Calculated properties

hydroxylated m-HfO₂(001) surface with 7.6 nm⁻² of bridging OH, reaction O-H* + O-Ti(OiPr)3* → (O)2Ti(OiPr)2* + iPrOH (later ligand exchange; following O-H* + Ti(OiPr)4 → O-Ti(OiPr)3* + iPrOH; the grafted Ti is bonded to two O and one OH of the surface), periodic cell with a 1.06 nm² cross section / r²SCAN+rVV10 (remark: this method missed its lab check on barriers; the path ends above the lowest product, and the step's own rise may be far lower) / overall barrier (largest rise from any state to a later one, desorption included): 1.72 eV